Simulation summary

| Crystal | Space group | System | Theory | Result |
|---|---|---|---|---|
| Al2 Ni1 Ti1 | I4/mmm | +3% axial strain in the [001] direction | BLYP | N(E) within ~0.2 eV of EF 0.954 states/eV per atom; average electron speed at the Fermi level 2.327 10⁵ m/s; spin polarization ratio near the Fermi energy 15.14 %; largest single-site spin moment (m_max) 0.923 μ_B |
| HfVS3Se | - | sheet, on the lattice of HfSnS3Se | LDA | avg. NN distance rNN 2.403 Å; thickness t measured between outermost atomic centres 2.772 Å; average V-site bond length (6 nearest neighbors) 2.453 Å |